Calculated properties

IrPtAl2 (P4/mmm) by r2SCAN meta-GGA (remark: doubtful: it includes the strain energy of another functional's geometry) → ΔE_f -0.97 eV atom⁻¹
AuZn3 (Pm-3m) by rSCAN → ΔE_f -0.12 eV atom⁻¹; vs expt.: AuZn3 (Pm-3n): formation enthalpy -93.8 kJ/mol (298 K)
WCu5 (P6_322) by GGA-PBEsol (remark: doubtful: it includes the strain energy of another functional's geometry) → ΔE_f 0.34 eV atom⁻¹
AuBiSe2 (P3m1) by BLYP (remark: doubtful: it relaxed to a cell whose proportions differ from the given one's by over 8%) → ΔE_f -0.12 eV atom⁻¹
ZnSiO3 (Imm2), started as Cm by r2SCAN meta-GGA → ΔE_f -2.29 eV atom⁻¹; vs expt.: ZnSiO3 (phase not stated): formation enthalpy -1260 kJ/mol (298 K)
Ga2AlN3 (P63mc) by PET-MAD-S 1.6 (machine-learned potential) → ΔE_f -1.00 eV atom⁻¹
HfZr2TiO8 (Pmm2) by GGA-PBE (remark: doubtful: it includes the strain energy of another functional's geometry) → ΔE_f -3.43 eV atom⁻¹
MgPbZnS3 (P3m1) by GGA-PBE (remark: doubtful: it includes the strain energy of another functional's geometry) → ΔE_f -0.77 eV atom⁻¹
CdHgZnTe3 (P3m1) by PET-MAD-S 1.6 (machine-learned potential) → ΔE_f -0.45 eV atom⁻¹
W3Cr5 (Cmm2) by GGA-PBEsol → ΔE_f 0.13 eV atom⁻¹
TaNb3Si2C6 (P3m1) by PET-OMAD-S (machine-learned potential) → ΔE_f 0.04 eV atom⁻¹
IrPb (R-3m) by PET-OMAD-S (machine-learned potential) → ΔE_f 0.61 eV atom⁻¹
Sr2ZrSnO6 (I4/m) by DFT-LDA (remark: doubtful: it includes the strain energy of another functional's geometry) → ΔE_f -3.20 eV atom⁻¹
CuBiBr2I2 (P2/m) by PET-OMAD-S+D3(BJ) (machine-learned potential) → ΔE_f -0.65 eV atom⁻¹
Cs2Pb2Cl3Br3 (P-4m2) by PBE+D3 (remark: doubtful: it includes the strain energy of another functional's geometry) → ΔE_f -1.62 eV atom⁻¹
AlGaP2 (P3m1) by PET-OMat-S (machine-learned potential) → ΔE_f -0.52 eV atom⁻¹
Hg3PO4Cl (P213) by revTPSS (remark: doubtful: it includes the strain energy of another functional's geometry) → ΔE_f -1.10 eV atom⁻¹
CuSnO3 (R-3) by GGA-PBEsol (remark: doubtful: it includes the strain energy of another functional's geometry) → ΔE_f -0.99 eV atom⁻¹
Ca3CoSi2O8 (C2/c) by PBE+U → ΔE_f -3.11 eV atom⁻¹
Hf2GeSiSe2 (P-4m2) by GGA-PBEsol → ΔE_f -1.05 eV atom⁻¹
Li2NbSe2 (Fmm2) by r2SCAN meta-GGA → ΔE_f -0.81 eV atom⁻¹
Al2PAs (R3m) by GGA-PBEsol → ΔE_f -0.50 eV atom⁻¹
SnCdTeSe (Cm) by SevenNet-0 (machine-learned potential) → ΔE_f -0.40 eV atom⁻¹
W2S3Te (P3m1) by rev-vdW-DF2 → ΔE_f -0.68 eV atom⁻¹
AgInSeS (I212121) by LAK (remark: doubtful: it includes the strain energy of another functional's geometry) → ΔE_f -0.66 eV atom⁻¹
TaNbCr2Al2C2 (P3m1) by SevenNet-l3i5 (machine-learned potential) → ΔE_f -0.32 eV atom⁻¹
Bi6TeSe5 (P3m1) by SevenNet-l3i5 (machine-learned potential) (remark: doubtful: it includes the strain energy of another functional's geometry) → ΔE_f -0.28 eV atom⁻¹
PbAl2SiO6 (P-3m1) by DFT-LDA (remark: doubtful: it includes the strain energy of another functional's geometry) → ΔE_f -2.36 eV atom⁻¹
PtNi3Al4 (R3) by PET-OMat-S (machine-learned potential) → ΔE_f -0.74 eV atom⁻¹
Si5C4Ge (R3m) by SCAN (remark: doubtful: it includes the strain energy of another functional's geometry) → ΔE_f -0.03 eV atom⁻¹
Bi2S2Te (I4_1md) by GGA-PBE → ΔE_f -0.10 eV atom⁻¹
CaCu5-type LaNi5 by DFT-LDA (remark: doubtful) → ΔE_f -0.28 eV atom⁻¹; vs expt.: formation enthalpy -161.4 kJ/mol (298 K, Al solution calorimetry)